Calculated properties

When CuNb3Ru4 in I4/mmm is calculated with hybrid DFT (HSE06) (remark: without LO-TO splitting), the highest optical phonon frequency at Γ is 288 cm^-1.
We ran PET-OMat-S+D3(BJ) (machine-learned potential) on InGa3Te2Se2 in R3m (+1% biaxial strain in the (0001) plane, other dimensions held) (remark: without LO-TO splitting) and found that its highest optical phonon frequency at Γ is 276 cm^-1.